At the r²SCAN with HSE06 band edges level, CaSi on Ge(111) shows an electron barrier of 0.503 eV and a hole barrier of 0.150 eV.

According to r²SCAN+rVV10 with HSE06 band edges, a Td-MoTe2 contact to single-layer WSSe (S side down) (remark: this method failed a lab check: a barrier's change between two contacts, against spectra) has an electron barrier of 0.717 eV and a hole barrier of 1.21 eV.

At the r²SCAN+rVV10 with HSE06 band edges level, the Cmcm HfGe2(001)/C2/c Nb2O5(100) interface (remark: this method failed a lab check: a barrier's change between two metals on one substrate) shows an electron barrier of 0.211 eV and a hole barrier of 3.90 eV.

According to r²SCAN+rVV10 with HSE06 band edges, the Fm-3m Au(111)/R-3m RbSmSe2(0001) interface (remark: this method failed a lab check: a barrier's change between two metals on one substrate; 4f levels left out) has an electron barrier of 2.48 eV and a hole barrier of 0.0342 eV.

According to r²SCAN+rVV10 with HSE06 band edges, Im-3m Nb(110) on R-3m Ba3P2O8(0001) (remark: this method failed a lab check: a barrier's change between two metals on one substrate) has an electron barrier of 2.85 eV and a hole barrier of 4.21 eV.

According to r²SCAN+rVV10 with HSE06 band edges, the Im-3m Nb(100)/Pca21 HfO2(100) interface (remark: this method failed a lab check: a barrier's change between two metals on one substrate) has an electron barrier of 1.46 eV and a hole barrier of 4.58 eV.

According to r²SCAN+rVV10 with HSE06 band edges, the Fm-3m Al(100)/F-43m BeTe(100) interface, fit 2 (remark: this method failed a lab check: a barrier's change between two metals on one substrate) has an electron barrier of 1.59 eV and a hole barrier of 0.789 eV.

According to r²SCAN+rVV10 with HSE06 band edges, the P42/mnm RuO2(110)/C2/m Lu2Si2O7(010) interface, fit 2 (remark: this method failed a lab check: a barrier's change between two metals on one substrate) has an electron barrier of 5.63 eV and a hole barrier of 1.10 eV.

According to r²SCAN+rVV10 with HSE06 band edges, the Fm-3m Ag(111)/Pbcn CaNb2O6(100) interface (remark: this method failed a lab check: a barrier's change between two metals on one substrate) has an electron barrier of 3.21 eV and a hole barrier of 2.07 eV.

According to r²SCAN+rVV10 with HSE06 band edges, the P63/mmc Ti2AlN(0001)/I-42d ZnSiAs2(110) interface (remark: this method failed a lab check: a barrier's change between two metals on one substrate) has an electron barrier of 0.772 eV and a hole barrier of 0.922 eV.

According to r²SCAN+rVV10 with HSE06 band edges, the Pm-3m Ti3AlN(100)/P-3m1 BaMg2Bi2(0001) interface (remark: this method failed a lab check: a barrier's change between two metals on one substrate) has an electron barrier of 0.203 eV.

At the r²SCAN+rVV10 with HSE06 band edges level, the Pm-3m NiAl(110)/I-42d AgAlTe2(110) interface (remark: this method failed a lab check: a barrier's change between two metals on one substrate) shows an electron barrier of 0.848 eV and a hole barrier of 1.11 eV.